Computed values

TASK gives a regular Si-Si bond near the SiO2/relaxed Si0.5Ge0.5(001) interface (0.5 Å into the Si0.5Ge0.5 from interface 1, at a site bonded to 1 Ge + 1 O + 2 Si) (remark: one site in one model; shallow levels aren't counted) an equilibrium defect charge state across the full band gap of Si0.5Ge0.5 of 0.00 e.